Simulation summary

DFT-r2SCAN gives W_Si at a 90° Si-core Shockley partial on the (0001) basal plane of CSi (P63mc, No. 186) (4H polytype, Burgers vector 1/3⟨1-100⟩, line along ⟨11-20⟩, glide plane (0001), core structure: glide set, with the single-period reconstruction, one defect per 12.3 Å of line) (remark: this method missed its lab check in Si) a binding energy to the dislocation (positive if they attract, Fermi level 0.51 eV above the valence band) of 0.82 eV and a binding energy to the dislocation (positive if they attract, Fermi level 2.07 eV above the valence band) of 1.61 eV. DFT-r2SCAN gives an O atom (neighbours Ga at 1.85 Å (which has 5 O), Ga at 1.89 Å (5 O), Zn at 2.18 Å (4 O); 2.87 Å from the defect) at an O vacancy holding one H (charge -1; as H on metal; the missing O was bonded to 1 In, 1 Ga and 1 Zn; nearest metals In at 1.8 Å, Zn at 2.1 Å, Ga at 2.3 Å, In at 3.2 Å and In at 3.3 Å) in amorphous In-Ga-Zn oxide (In:Ga:Zn = 2:3:1) (remark: not checked against measurements; a learned potential made the glass; it may ionize in a larger cell; metals trap two of the electrons, and in HSE06 such forms are almost never as stable as charge +1; includes a lasting rearrangement of the glass; without the cell's charged background, about 0.2 eV higher per unit of positive charge; with the core hole its sign may differ) an initial-state O 1s binding-energy shift (relative to its element's mean in the defect-free film) of -0.10 eV and an initial-state O 1s binding-energy shift (relative to the same atom without the defect) of -0.77 eV. DFT-HSE06 predicts that a Ge vacancy near the interface of SiO2 on Si0.75Ge0.25(001) strained to Si (4.7 Å into the Si0.75Ge0.25 from interface 2, at a site bonded to 1 Ge + 3 Si) (remark: one site in one model) has a net spin moment (charge state +2) of 0.00 μB and a shortest distance across the vacancy, Si-Ge (charge state +2) of 3.30 Å. LDA on r²SCAN+rVV10 geometries gives the TiN/AlN/TiN stack in short circuit ((0001)-oriented wurtzite film, Ti-terminated (111) electrodes) (8 cation planes thick, rock-salt TiN strained to fit the film, abrupt single-domain model, with 1/3 N removed for each outermost cation at its top interface, polarized away from the top interface) (remark: not checked against measurements; sensitive to spin in the reference capacitor) a shift of the top interface's electron barrier from the stoichiometric interface's of -1.00 eV.